Simulation summary

aqueous conversion of [In(HS)(H2O)5]²⁺ (distorted octahedral, singlet) to [In(HS)(H2O)4]²⁺ (trigonal bipyramidal, singlet), balanced by liquid water; ligand, in any protonation state: sulfide
functional: r²SCAN-D4/SMD//B3LYP-D4 with no outer waters
remark: not checked against measurements
standard-state Gibbs free energy change (25 °C): 25.0 kJ mol⁻¹

aqueous conversion of [Sb(C6H6O7)(OH)(H2O)] (square pyramidal, singlet, ligand bound by 1 alcohol O and 2 carboxyl O, protonated at carboxyl O ×2) to [Sb(C6H6O7)(OH)(H2O)] (seesaw, singlet, ligand bound by 1 alcohol O and 1 carboxyl O, protonated at carboxyl O ×2), ligand, in any protonation state: citrate
functional: ωB97M-V/SMD//B3LYP-D4 with 12 explicit outer waters and a learned potential's vibrations
remark: not checked against measurements; unsure by about 10 kJ/mol
standard-state Gibbs free energy change (25 °C): 13.0 kJ mol⁻¹

the aqueous conversion of [Zr(H3SiO4)2(OH)2(H2O)3] (pentagonal bipyramidal, singlet, ligand bound by 2 O, protonated at O ×6) to [Zr(H3SiO4)2(OH)2(H2O)] (trigonal bipyramidal, singlet, ligand bound by 2 O, protonated at O ×6), balanced by liquid water; ligand, in any protonation state: silicate
functional: LC-ωPBE-D3(BJ)/SMD//B3LYP-D4 with no outer waters
remark: not checked against measurements
standard-state Gibbs free energy change (25 °C): -12.1 kJ mol⁻¹

aqueous conversion of [Mn(NH3)2(H2O)4]²⁺ (octahedral, sextet) to [Mn(NH3)2(H2O)3]²⁺ (trigonal bipyramidal, sextet), atom balance closed with H2O(liq)
functional: PBE0-D3(BJ)/SMD//B3LYP-D4 with no outer waters
remark: not checked against measurements
standard-state Gibbs free energy change (25 °C): 11.0 kJ mol⁻¹

aqueous conversion of [Fe(C2H4NO2)(OH)(H2O)3]⁺ (octahedral, sextet, ligand bound by 1 amine N and 1 carboxyl O) to [Fe(C2H5NO2)(OH)2(H2O)3]⁺ (octahedral, sextet, ligand bound by 1 carboxyl O, protonated at amine N), balanced by liquid water; ligand, in any protonation state: glycinate
functional: ωB97M-V/SMD//B3LYP-D4 with 12 explicit outer waters and a learned potential's vibrations
remark: not checked against measurements; unsure by about 10 kJ/mol
standard-state Gibbs free energy change (25 °C): 22.0 kJ mol⁻¹

the aqueous conversion of [Hf(C2H5O2)(OH)3(H2O)] (octahedral, singlet, ligand bound by 1 alcohol O and 1 alcohol OH, protonated at coordinated alcohol O) to [Hf(C2H5O2)(OH)3(H2O)2] (octahedral, singlet, ligand bound by 1 alcohol O, protonated at alcohol O), balanced by liquid water; ligand, in any protonation state: ethylene glycol
functional: ωB97M-V/SMD//B3LYP-D4 with 12 explicit outer waters and a learned potential's vibrations
remark: not checked against measurements; unsure by about 10 kJ/mol
standard-state Gibbs free energy change (25 °C): 9.0 kJ mol⁻¹

the aqueous conversion of [Ti(C5H7NO4)(OH)2(H2O)] (distorted octahedral, singlet, ligand bound by 1 amine N and 2 carboxyl O) to [TiO(C5H8NO4)(OH)(H2O)2] (trigonal bipyramidal, singlet, ligand bound by 1 carboxyl O, protonated at amine N), balanced by liquid water; ligand, in any protonation state: L-glutamate
functional: LC-ωPBE-D3(BJ)/SMD//B3LYP-D4 with no outer waters
remark: not checked against measurements
standard-state Gibbs free energy change (25 °C): 21.6 kJ mol⁻¹

aqueous conversion of [Zr(NH2O)(OH)(H2O)5]²⁺ (distorted dodecahedral, singlet, ligand bound by 1 O on N and 1 amine N) to [Zr(NH2OH)(OH)2(H2O)3]²⁺ (octahedral, singlet, ligand bound by 1 O on N, protonated at amine N), balanced by liquid water; ligand, in any protonation state: hydroxylamine
functional: PBE0-D3(BJ)/SMD//B3LYP-D4 with no outer waters
remark: not checked against measurements
standard-state Gibbs free energy change (25 °C): 0.4 kJ mol⁻¹

aqueous conversion of [Cu(C3H4N2)(H2O)2]⁺ (distorted T-shaped, singlet, ligand bound by 1 ring N, protonated at ring N) to [Cu(C3H4N2)(H2O)3]⁺ (tetrahedral, singlet, ligand bound by 1 ring N, protonated at ring N), balanced by liquid water; ligand, in any protonation state: imidazole
functional: PBE0-D3(BJ)/SMD//B3LYP-D4 with no outer waters
remark: not checked against measurements
standard-state Gibbs free energy change (25 °C): 10.9 kJ mol⁻¹

aqueous conversion of [Ni(C3H2O4)(H2O)4] (octahedral, triplet, ligand bound by 2 carboxyl O) to [Ni(C3H2O4)(H2O)5] (octahedral, triplet, ligand bound by 1 carboxyl O), balanced by liquid water; ligand, in any protonation state: malonate
functional: ωB97M-V/SMD//B3LYP-D4 with no outer waters
remark: not checked against measurements
standard-state Gibbs free energy change (25 °C): 23.3 kJ mol⁻¹

aqueous conversion of [Ag(C3H4N2)(H2O)3]⁺ (roughly tetrahedral, singlet, ligand bound by 1 ring N, protonated at ring N) to [Ag(C3H4N2)(H2O)2]⁺ (T-shaped, singlet, ligand bound by 1 ring N, protonated at ring N), balanced by liquid water; ligand, in any protonation state: pyrazole
functional: LC-ωPBE-D3(BJ)/SMD//B3LYP-D4 with no outer waters
remark: not checked against measurements
standard-state Gibbs free energy change (25 °C): -11.0 kJ mol⁻¹

aqueous conversion of [Zr(C2H5O7P2)(OH)(H2O)4] (dodecahedral, singlet, ligand bound by 3 phosphoryl O, protonated at alcohol O and phosphoryl O) to [Zr(C2H6O7P2)(OH)2(H2O)2] (octahedral, singlet, ligand bound by 2 phosphoryl O, protonated at alcohol O and phosphoryl O ×2), balanced by liquid water; ligand, in any protonation state: 1-hydroxyethane-1,1-diphosphonate
functional: LC-ωPBE-D3(BJ)/SMD//B3LYP-D4 with no outer waters
remark: not checked against measurements
standard-state Gibbs free energy change (25 °C): -16.4 kJ mol⁻¹

aqueous conversion of [Cu(CH3S)(H2O)2] (distorted T-shaped, singlet, ligand bound by 1 thiol S) to [Cu(CH3S)(H2O)] (linear, singlet, ligand bound by 1 thiol S), balanced by liquid water; ligand, in any protonation state: methanethiolate
functional: LC-ωPBE-D3(BJ)/SMD//B3LYP-D4 with no outer waters
remark: not checked against measurements
standard-state Gibbs free energy change (25 °C): -8.7 kJ mol⁻¹

the aqueous conversion of [Sr(C2O4)(H2O)6] (square antiprismatic, singlet, ligand bound by 2 carboxyl O) to [Sr(C2O4)(H2O)6] (capped octahedral, singlet, ligand bound by 1 carboxyl O), ligand, in any protonation state: oxalate
functional: ωB97M-V/SMD//B3LYP-D4 with no outer waters
remark: not checked against measurements
standard-state Gibbs free energy change (25 °C): 13.8 kJ mol⁻¹

aqueous conversion of [Cu(N2H4)(H2O)2]⁺ (T-shaped, singlet, ligand bound by 1 amine N) to [Cu(N2H4)(H2O)]⁺ (linear, singlet, ligand bound by 1 amine N), balanced by liquid water; ligand, in any protonation state: hydrazine
functional: ωB97M-V/SMD//B3LYP-D4 with no outer waters
remark: not checked against measurements
standard-state Gibbs free energy change (25 °C): -6.9 kJ mol⁻¹

the aqueous conversion of [TaO(NH3)(OH)3(H2O)] (distorted octahedral, singlet) to [Ta(NH3)(OH)5] (octahedral, singlet), balanced by liquid water
functional: PBE0-D3(BJ)/SMD//B3LYP-D4 with no outer waters
remark: not checked against measurements
standard-state Gibbs free energy change (25 °C): -6.6 kJ mol⁻¹

aqueous conversion of [TiOCl2(H2O)3] (octahedral, singlet) to [TiCl2(OH)2(H2O)2] (octahedral, singlet), atom balance closed with H2O(liq)
functional: ωB97M-V/SMD//B3LYP-D4 with 12 explicit outer waters and a learned potential's vibrations
remark: not checked against measurements; unsure by about 10 kJ/mol
standard-state Gibbs free energy change (25 °C): 11.0 kJ mol⁻¹

aqueous conversion of [Ca(C6H4O2)(H2O)6] (capped octahedral, singlet, ligand bound by 1 phenolic O) to [Ca(C6H4O2)(H2O)7] (square antiprismatic, singlet, ligand bound by 1 phenolic O), balanced by liquid water; ligand, in any protonation state: catecholate
functional: PBE0-D3(BJ)/SMD//B3LYP-D4 with no outer waters
remark: not checked against measurements
standard-state Gibbs free energy change (25 °C): 7.0 kJ mol⁻¹

aqueous conversion of [Sn(C2H3O2)(OH)3(H2O)2] (distorted octahedral, singlet, ligand bound by 1 carboxyl O) to [Sn(C2H4O2)(OH)4] (trigonal bipyramidal, singlet, ligand bound by 1 carboxyl O, protonated at carboxyl O), balanced by liquid water; ligand, in any protonation state: acetate
functional: r²SCAN-D4/SMD//B3LYP-D4 with no outer waters
remark: not checked against measurements
standard-state Gibbs free energy change (25 °C): 17.5 kJ mol⁻¹

aqueous conversion of [SiO(H2SiO4)(OH)2]²⁻ (tetrahedral, singlet, ligand bound by 1 O, protonated at O ×2) to [Si(H2SiO4)(OH)4]²⁻ (trigonal bipyramidal, singlet, ligand bound by 1 O, protonated at O ×2), balanced by liquid water; ligand, in any protonation state: silicate
functional: r²SCAN-D4/SMD//B3LYP-D4 with no outer waters
remark: not checked against measurements
standard-state Gibbs free energy change (25 °C): 21.0 kJ mol⁻¹

aqueous conversion of [Zn(H3SiO4)2(H2O)3] (trigonal bipyramidal, singlet, ligand bound by 2 O, protonated at O ×6) to [Zn(H3SiO4)2(H2O)4] (octahedral, singlet, ligand bound by 2 O, protonated at O ×6), balanced by liquid water; ligand, in any protonation state: silicate
functional: LC-ωPBE-D3(BJ)/SMD//B3LYP-D4 with no outer waters
remark: not checked against measurements
standard-state Gibbs free energy change (25 °C): 11.8 kJ mol⁻¹

the aqueous conversion of [Mn(C3H4N2)(OH)(H2O)4]⁺ (distorted octahedral, sextet, ligand bound by 1 ring N, protonated at ring N) to [Mn(C3H3N2)(H2O)5]⁺ (octahedral, sextet, ligand bound by 1 ring N), balanced by liquid water; ligand, in any protonation state: imidazole
functional: LC-ωPBE-D3(BJ)/SMD//B3LYP-D4 with no outer waters
remark: not checked against measurements
standard-state Gibbs free energy change (25 °C): 2.3 kJ mol⁻¹

aqueous conversion of [Ta(OH)3(H2O)3]²⁺ (distorted octahedral, singlet) to [Ta(OH)3(H2O)4]²⁺ (pentagonal bipyramidal, singlet), atom balance closed with H2O(liq)
functional: PBE0-D3(BJ)/SMD//B3LYP-D4 with no outer waters
remark: not checked against measurements
standard-state Gibbs free energy change (25 °C): 18.8 kJ mol⁻¹

aqueous conversion of [WO3(C6H4O2)(H2O)]²⁻ (distorted octahedral, singlet, ligand bound by 2 phenolic O) to [WO3(C6H4O2)]²⁻ (trigonal bipyramidal, singlet, ligand bound by 2 phenolic O), balanced by liquid water; ligand, in any protonation state: catecholate
functional: r²SCAN-D4/SMD//B3LYP-D4 with no outer waters
remark: not checked against measurements
standard-state Gibbs free energy change (25 °C): -7.1 kJ mol⁻¹

aqueous conversion of [Cd(CH2N5)(H2O)5]⁺ (distorted octahedral, singlet, ligand bound by 1 ring N) to [Cd(CH2N5)(H2O)5]⁺ (octahedral, singlet, ligand bound by 1 ring N), ligand, in any protonation state: 5-aminotetrazolate
functional: ωB97M-V/SMD//B3LYP-D4 with no outer waters
remark: not checked against measurements
standard-state Gibbs free energy change (25 °C): -1.2 kJ mol⁻¹

aqueous conversion of [Hf(C3H4O3)(OH)2(H2O)3] (pentagonal bipyramidal, singlet, ligand bound by 1 alcohol O and 1 carboxyl O) to [Hf(C3H5O3)(OH)3(H2O)] (octahedral, singlet, ligand bound by 1 alcohol OH and 1 carboxyl O, protonated at coordinated alcohol O), balanced by liquid water; ligand, in any protonation state: L-lactate
functional: ωB97M-V/SMD//B3LYP-D4 with 12 explicit outer waters and a learned potential's vibrations
remark: not checked against measurements; unsure by about 10 kJ/mol
standard-state Gibbs free energy change (25 °C): 15.0 kJ mol⁻¹

the aqueous conversion of [Mn(C3H4N2)(H2O)5]²⁺ (octahedral, sextet, ligand bound by 1 ring N, protonated at ring N) to [Mn(C3H4N2)(H2O)4]²⁺ (trigonal bipyramidal, sextet, ligand bound by 1 ring N, protonated at ring N), balanced by liquid water; ligand, in any protonation state: imidazole
functional: ωB97M-V/SMD//B3LYP-D4 with no outer waters
remark: not checked against measurements
standard-state Gibbs free energy change (25 °C): 10.8 kJ mol⁻¹

aqueous conversion of [Sn(C3H4N2)(H2O)3]²⁺ (distorted seesaw, singlet, ligand bound by 1 ring N, protonated at ring N) to [Sn(C3H4N2)(H2O)2]²⁺ (trigonal pyramidal, singlet, ligand bound by 1 ring N, protonated at ring N), balanced by liquid water; ligand, in any protonation state: pyrazole
functional: PBE0-D3(BJ)/SMD//B3LYP-D4 with no outer waters
remark: not checked against measurements
standard-state Gibbs free energy change (25 °C): 12.1 kJ mol⁻¹

aqueous conversion of [Ru(C3H2O4)(H2O)4] (octahedral, singlet, ligand bound by 2 carboxyl O) to [Ru(C3H2O4)(H2O)5] (octahedral, singlet, ligand bound by 1 carboxyl O), balanced by liquid water; ligand, in any protonation state: malonate
functional: PBE0-D3(BJ)/SMD//B3LYP-D4 with no outer waters
remark: not checked against measurements
standard-state Gibbs free energy change (25 °C): 17.4 kJ mol⁻¹

aqueous conversion of [HfCl(OH)3(H2O)2] (distorted octahedral, singlet) to [HfCl(OH)3(H2O)3] (capped octahedral, singlet), atom balance closed with H2O(liq)
functional: LC-ωPBE-D3(BJ)/SMD//B3LYP-D4 with no outer waters
remark: not checked against measurements
standard-state Gibbs free energy change (25 °C): 31.3 kJ mol⁻¹

aqueous conversion of [Cu(C2H3N3)(H2O)5]²⁺ (octahedral, doublet, ligand bound by 1 ring N, protonated at ring N) to [Cu(C2H3N3)(H2O)3]²⁺ (square planar, doublet, ligand bound by 1 ring N, protonated at ring N), balanced by liquid water; ligand, in any protonation state: 1,2,3-triazole
functional: r²SCAN-D4/SMD//B3LYP-D4 with no outer waters
remark: not checked against measurements
standard-state Gibbs free energy change (25 °C): 29.6 kJ mol⁻¹